First-principles data

Zr2Mo (P-3m1), on the lattice of Ta2Mo | DFT (PBEsol) (remark: doubtful) | basal-plane ρ_e-ph at 300 K 66.33 μΩ cm | c-axis ρ_e-ph at 300 K 62.39 μΩ cm | e-ph coupling constant 2.148 | conduction-electron mean free path at 300 K 1.194 nm
Zr4CN (I-4m2) | r2SCAN meta-GGA | basal-plane ρ_e-ph at 300 K 30.51 μΩ cm | c-axis ρ_e-ph at 300 K 30.47 μΩ cm | e-ph coupling constant 0.357 | conduction-electron mean free path at 300 K 5.954 nm